compound & symmetry & system & method & remark & result \\
\hline
InPSTe$_{2}$ & Imm2, #44 & at 2 GPa & r2SCAN & - & electronic density of states near the Fermi level (within about 0.2 eV) 0.370 states/eV per atom \\
Cd$_{2}$SSe & P3m1, #156 & - & SevenNet-l3i5 (machine-learned potential) & - & arithmetic mean of the Voigt and Reuss shear moduli 14.85 GPa; isotropic Young's modulus in the Voigt–Reuss–Hill (VRH) scheme 40.52 GPa; elastic constant C$_{11}$ 70.05 GPa; elastic constant C$_{12}$ 41.96 GPa; elastic constant C$_{13}$ 35.55 GPa; elastic constant C$_{33}$ 80.47 GPa \\
CsNbCl$_{6}$ & F$\bar{4}$3m, #216 & - & PET-OMat-S (machine-learned potential) & without LO-TO splitting & top zone-centre optical mode 344 cm⁻¹ \\
YPtP & P$\bar{6}$m2, #187 & - & LAK & - & average volume per atom 19.4 Å^3/atom \\